Computed values

At the RPBE//rev-vdW-DF2 level, the reaction TiI4* + AlCl3* → AlCl3I* + TiI3* on the Al-terminated Al3Ti(110) surface (remark: the program warned about an electronic state; only an estimate, as no saddle converged) shows an activation energy relative to the separately adsorbed reactants of 1.61 eV.